DFT results

amorphous Ga2O3, Ga atom (with a share of the trapped electrons; neighbours O at 1.90, 1.94 and 2.01 Å; H at 2.07 Å; nearest metal Ga at 2.49 Å; 1.44 Å from the defect) at an O vacancy holding one H (charge -1; as H on metal; the missing O was bonded to 3 Ga; nearest metals Ga at 1.4 Å, Ga at 1.7 Å, Ga at 2.1 Å, Ga at 3.1 Å and Ga at 3.5 Å) | HSE06 ΔSCF on r²SCAN geometries (remark: not checked against measurements; a learned potential made the glass; metals trap two of the electrons; without the cell's charged background, about 0.2 eV higher per unit of positive charge) | core-level Ga 2p binding-energy shift (relative to its element's mean in the defect-free film) -0.85 eV
zinc-blende GaAs in F-43m, C on As's site next to a vacancy of As, charge +2, Cs symmetry, local vibrational mode: the 3rd highest of 3, mainly a stretch of Ga-C | PBEsol at r²SCAN's lattice | harmonic wavenumber (64-site cell, one k-point) 490 cm-1
hydroxylated (-111)-oriented monoclinic ZrO2 surface with 4.5 × 10¹⁴ bridging OH/cm², those unreacted O-H bonds that were held in place (2 per cell) around the step O-H* + MoO2Cl2 → O-MoO2Cl* + HCl, cell area 1.3 nm² | finite-field PBEsol (remark: not checked against measurements; each bond is taken as a local mode) | summed infrared intensity of their stretches (before the step, field normal to the surface) 8 km/mol
orthorhombic MoN in Pnma, #62, interstitial In diffusion, setting with b shortest and a longest | optB86b-vdW on r²SCAN geometries (remark: not checked against measurements; the perfect host can distort, which makes this less sure) | migration barrier (along [010]) 2.88 eV | upper bound on the migration barrier (in all three dimensions) 3.02 eV | solution energy at the highest saddle (against bulk In) 13.82 eV | energy of the true interstitial above the lowest form, where it takes a host atom's site 2.66 eV | migration barrier as a true interstitial, never resting on a host atom's site 0.85 eV
second transition state in the aqueous cleavage of the Si-F bond of Si(OH)3-F by OH⁻, 4 further explicit waters, etchant at 1 mol/L, associative path; at this point: Si-F breaks | ωB97M-V/SMD//B3LYP-D4 | Si-F Wiberg bond order (bond to the leaving group) 0.25 | intrinsic atomic orbital charge on the central Si 1.90 e | intrinsic atomic orbital charge on the leaving F -0.65 e
near-interface N_O in an a-HfO2/a-InGa3Zn2O8 stack, distance to interface 1 = 1.9 Å, in a-HfO2, nearest neighbors 3 × Hf, 1 × Zn | HISS (remark: one site in one model; includes a wider rearrangement of the stack; not converged with the cell's size; the same calculation in HSE06 missed its lab check) | effective correlation energy U (charge +4) 1.34 eV | effective correlation energy U (charge +3) 0.19 eV | effective correlation energy U (charge +2) -1.14 eV
Nb on W's site beside C on S's site in free-standing monolayer 2H-WS2 | r²SCAN+rVV10 + SOC (remark: such values missed their lab check) | transition level above valence band (-1/-2) 2.08 eV | transition level below conduction band (-1/-2) -0.37 eV | transition level relative to the vacuum level (-1/-2) -3.65 eV
α-cristobalite SiO2(101) surface with 4.9 single silanol groups per nm², N atom (in C7H17HfN2O2; bonded to 2 C and Hf; one of 2 alike) of the adsorbed product of the step O-Hf(NEtMe)3* + HCOOH → O-Hf(NEtMe)2(O2CH)* + HNEtMe (earlier: Hf(NEtMe)4 binds at O-H and loses NEtMe as HNEtMe), 0.61 nm⁻² coverage | HSE06 ΔSCF on r²SCAN+rVV10 geometries (remark: its lab check passed, but had no case like this; the product may have lower forms) | core-level N 1s binding energy (from the vacuum level of the adsorbate-free surface, calibrated to one measured line) 403.33 eV
adsorbed Al(CH3)3Cl → adsorbed Al(CH3)3 + adsorbed Cl on θ-CuAl2(101) with Al/Cu termination | optB88-vdW//rev-vdW-DF2 (remark: the same calculation in rev-vdW-DF2 missed its lab check; only an estimate, as no saddle converged) | activation barrier from the adsorbed reactant 0.15 eV
a-InGaZnO (In:Ga:Zn = 3:1:1), O atom (bonded to 2 In, 1 Ga and 1 Zn; 3.19 Å from the defect) at an O vacancy holding one H (charge +1; as H on metal; the missing O was bonded to 1 In and 2 Ga; nearest metals Ga at 1.9 Å, Ga at 2.2 Å, In at 2.8 Å, In at 3.4 Å and In at 3.5 Å) | HSE06 on r²SCAN geometries (remark: such values missed their lab check; a learned potential made the glass) | quadrupole coupling C_Q of ¹⁷O 3.47 MHz
wurtzite AlN in P63mc, #186, pair made of a Zr-for-Al substitution and a Ti-for-Al substitution, energetically preferred configuration in each charge state | r2SCAN meta-GGA (remark: the spin is unsure; not checked against measurements) | relaxation volume (charge -1, Fermi level at the valence band top) 14.3 Å³ | relaxation volume (charge -1, Fermi level at the conduction band bottom) 7.5 Å³ | slope of the formation energy with tensile biaxial strain in the (001) plane (charge -1, Fermi level at the valence band top) -547 meV/% | slope of the formation energy with tensile strain under uniaxial stress along [100] (charge -1, Fermi level at the valence band top, minimum over orientations) -216 meV/% | slope of the formation energy with tensile strain under uniaxial stress along [100] (charge -1, Fermi level at the valence band top, maximum over orientations) -185 meV/%
a single Ru adatom at a B step (with a triangular microfacet), with Ta in every third site of its edge, of Ru(0001) | r²SCAN+rVV10 (remark: this method missed its lab check on metal adatoms; the program warned about an electronic state; the slab's magnetism may be an artefact; the added element's arrangement is assumed) | adsorption energy at the step's foot, from the free atom (negative if bound) -5.885 eV